DFT-r2SCAN run on B₂FeNb₂ (space group P4/mbm) finished: mean Bader basin volume (Nb) = 12.4 Å³, mean Bader basin volume (Fe) = 12.0 Å³, mean Bader basin volume (B) = 10.2 Å³
DFT-r2SCAN run on Sn₂SrZn₂ (space group P4/nmm) finished: unscreened plasma energy of free electrons = 4.87 eV, least unscreened plasma energy over polarisations = 1.57 eV, lowest plasmon = 12.19 eV, sunlight absorbed by an opaque piece = 42 %, daylight through a 10 nm film = 16 %, width of hyperbolic range = 0.36 eV
DFT-r2SCAN run on BiNiSe (space group Pmn2₁) finished: electrons per atom (filled shells, Se 4p) = 4.6, band centre from the Fermi level (filled shells, Se 4p) = -3.89 eV
r2SCAN+U run on MnO₁₂S₃Ti (space group R3c) finished: energy above hull = 0.0 meV/atom, density = 2.76 g/cm³
DFT-HSE06 run on CaO₅Ti₂ (space group Cmcm) finished: theoretical band gap = 4.7 eV
DFT-r2SCAN run on BaHgO₂ (space group P6₃22) finished: mean Bader basin volume (Ba) = 26.0 Å³, mean Bader basin volume (Hg) = 25.1 Å³, mean Bader basin volume (O) = 16.3 Å³
r2SCAN+rVV10 run on FrLuMnSe₃ (space group Cmcm) finished: theoretical least direct gap = 2.20 eV, theoretical band gap with spin-orbit coupling = 2.12 eV
r2SCAN+rVV10 run on EuOI (europium oxyiodide) (space group P4/nmm) finished: reflectance (450 nm) = 13 %, reflectance (550 nm) = 12 %, reflectance (633 nm) = 10 %, reflectance (650 nm) = 9 %
DFT-r2SCAN run on Ba₅Ge₂Sn (space group I4/mcm) (remark: metallic, and in good metals electrons carry most of the heat) finished: bulk over shear modulus = 1.57, longitudinal sound speed = 3.11 km/s, transverse sound speed = 1.82 km/s, mean sound speed = 2.02 km/s, Debye temperature = 176 K, minimum lattice thermal conductivity = 0.32 W/(m K)
r2SCAN+rVV10 run on BiSn₂Te₃Y₆ (space group C2/m) finished: permittivity at 633 nm (ε1) = 6.7, permittivity at 633 nm (ε2) = 11
r2SCAN+rVV10 shifted to the HSE06 gap run on Ga2SnSe4 (space group Cccm) finished: refractive index at long wavelengths = 3.04, electronic permittivity = 9.26, refractive index at 589 nm = 3.63, birefringence at long wavelengths = 0.046, birefringence at 589 nm = 0.495, onset of direct absorption at 1 per μm = 2.13 eV
DFT-r2SCAN run on CPTh₂ (space group R3̄m) finished: interband ε2 (3 eV) = 8.3, interband ε2 (5 eV) = 8.2